Simulation summary

SiF$_{3}$I_ad → SiF$_{3}$_ad + I_ad on RhSi(011) (MnP-type, Si-terminated, axes b < a < c) by rev-vdW-DF2 → Si-I distance in the transition state (breaking bond) 2.59 Å, magnitude of the transition state's imaginary frequency (rigid slab) 83 cm-1, net Bader charge on the adsorbate in the transition state -0.17 e, zero-point correction to the forward barrier -0.02 eV
elementary step SiCl$_{3}$I* → SiCl$_{3}$* + I* on the Ni-terminated (100) surface of δ-Ni$_{2}$Si (axes b < a < c) by rev-vdW-DF2 → Si-I distance in the transition state (breaking bond) 2.88 Å, magnitude of the transition state's imaginary frequency (rigid slab) 57 cm-1, net Bader charge on the adsorbate in the transition state -0.36 e, zero-point correction to the forward barrier -0.04 eV
reaction SiIOH* → SiOH* + I* on Ru/Si-terminated CsCl-type RuSi(110) by rev-vdW-DF2 → Si-I distance in the transition state (breaking bond) 2.69 Å, magnitude of the transition state's imaginary frequency (rigid slab) 29 cm-1, net Bader charge on the adsorbate in the transition state 0.18 e, zero-point correction to the forward barrier -0.01 eV
the reaction SiI3OC(CH3)(CHC(CH3)(O))* → SiI2OC(CH3)(CHC(CH3)(O))* + I* on Si-terminated IrSi(011) (axes b < a < c) by rev-vdW-DF2 (remark: the barrier may be too low, as DFT didn't follow the whole path) → Si-I distance in the transition state (breaking bond) 3.33 Å, magnitude of the transition state's imaginary frequency (rigid slab) 23 cm-1, net Bader charge on the adsorbate in the transition state -1.77 e, zero-point correction to the forward barrier -0.03 eV
the reaction SiIN(C(CH3)(NCH(CH3)2))(CH(CH3)2)* → SiN(C(CH3)(NCH(CH3)2))(CH(CH3)2)* + I* on Co/Si-terminated CoSi(100) by rev-vdW-DF2 → Si-I distance in the transition state (breaking bond) 3.29 Å, magnitude of the transition state's imaginary frequency (rigid slab) 12 cm-1, net Bader charge on the adsorbate in the transition state -0.20 e, zero-point correction to the forward barrier 0.01 eV
I loss from SiClI* to give SiCl* and I* on Si-terminated C49-TiSi$_{2}$(021) (a axis shortest, b axis longest) by rev-vdW-DF2 (remark: the saddle is mainly another motion than the bond's breaking) → Si-I distance in the transition state (breaking bond) 2.73 Å, magnitude of the transition state's imaginary frequency (rigid slab) 40 cm-1, net Bader charge on the adsorbate in the transition state -0.33 e, zero-point correction to the forward barrier -0.02 eV
dissociation of adsorbed SiBr$_{3}$I into SiBr$_{3}$* and I* on Si-terminated t-MoSi$_{2}$(112) (tetragonal) by rev-vdW-DF2 → Si-I distance in the transition state (breaking bond) 3.51 Å, magnitude of the transition state's imaginary frequency (rigid slab) 33 cm-1, net Bader charge on the adsorbate in the transition state -0.90 e, zero-point correction to the forward barrier -0.01 eV
dissociation of adsorbed SiIOH into SiOH* and I* on Si-terminated t-WSi$_{2}$(112) (tetragonal) by rev-vdW-DF2 → Si-I distance in the transition state (breaking bond) 2.69 Å, magnitude of the transition state's imaginary frequency (rigid slab) 16 cm-1, net Bader charge on the adsorbate in the transition state -0.19 e, zero-point correction to the forward barrier -0.02 eV
the reaction SiIN(C(CH3)(NCH(CH3)2))(CH(CH3)2)* → SiN(C(CH3)(NCH(CH3)2))(CH(CH3)2)* + I* on Si-terminated CoSi2(111) by rev-vdW-DF2 → Si-I distance in the transition state (breaking bond) 3.39 Å, magnitude of the transition state's imaginary frequency (rigid slab) 150 cm-1, net Bader charge on the adsorbate in the transition state -0.56 e, zero-point correction to the forward barrier -0.01 eV
splitting of chemisorbed SiClI$_{3}$ into adsorbed SiClI$_{2}$ and an iodine adatom on Si-terminated NiSi$_{2}$(111) by rev-vdW-DF2 → Si-I distance in the transition state (breaking bond) 2.79 Å, magnitude of the transition state's imaginary frequency (rigid slab) 59 cm-1, net Bader charge on the adsorbate in the transition state -0.36 e, zero-point correction to the forward barrier -0.03 eV
splitting of chemisorbed SiBr$_{3}$I into adsorbed SiBr$_{3}$ and an iodine adatom on Si-terminated Mo$_{3}$Si(110) by rev-vdW-DF2 (remark: DFT didn't follow the whole path) → Si-I distance in the transition state (breaking bond) 2.63 Å, magnitude of the transition state's imaginary frequency (rigid slab) 34 cm-1, net Bader charge on the adsorbate in the transition state -0.21 e, zero-point correction to the forward barrier -0.01 eV
the reaction SiBr3I* → SiBr3* + I* on Si-terminated ZrSi2(021) (axes c < a < b) by rev-vdW-DF2 (remark: the saddle is mainly another motion than the bond's breaking) → Si-I distance in the transition state (breaking bond) 2.67 Å, magnitude of the transition state's imaginary frequency (rigid slab) 5 cm-1, net Bader charge on the adsorbate in the transition state -0.29 e, zero-point correction to the forward barrier -0.01 eV